Computed values

a mean-field microkinetic model on RPBE//rev-vdW-DF2 (worse than guessing on published processes) gives thermal ALD of Ru on Ru(10-15) from RuO4, then SiH4 (doses: 10 Pa for 2 s then 100 Pa for 10 s, with 5 s purges) (remark: this model missed its lab check; every site acts as a step edge in the model; saturation is unsure, as dense layers rebuild the surface; no growth of Ru, with solid SiO2 favoured; that may be false, as this functional puts deposition too far uphill) a net Ru growth per cycle (100 °C) of 0.00 atoms/nm². a mean-field microkinetic model on r²SCAN+rVV10//rev-vdW-DF2 (worse than guessing on published processes) predicts that thermal ALD of RuSi on Ru/Si-terminated CsCl-type RuSi(110) from Ru(CO)5, then SiH3Cl (doses: 10 Pa for 2 s then 100 Pa for 10 s, with 5 s purges) (remark: this model missed its lab check; growth from the precursor alone may be false; the model has no sink for the precursor's carbon, so any that stays limits growth; saturation is unsure, as dense layers rebuild the surface; unlimited, CVD-like growth from an endless supply of gas, off the film's composition, with solid C favoured) has a net Ru growth per cycle (200 °C) of 78 atoms/nm², a net Si growth per cycle (200 °C) of 0.00 atoms/nm², a net Ru growth per cycle (300 °C) of 7100 atoms/nm², a net Si growth per cycle (300 °C) of 0.00 atoms/nm², a net Ru growth per cycle (400 °C) of 130000 atoms/nm² and a net Si growth per cycle (400 °C) of 8.8 atoms/nm².